Computed values

compound; symmetry; method; net magnetization [Bohr magnetons per atom]
Rh3IrP4Te4; R3; r²SCAN; 0.00
alpha-zirconium monosilicide; Pnma; r²SCAN; 0.00
BaSr2AlP3; Cmce; r2SCAN+rVV10; 0.00
hafnium germanate (HfGeO4); Cmcm; r2SCANh; 0.00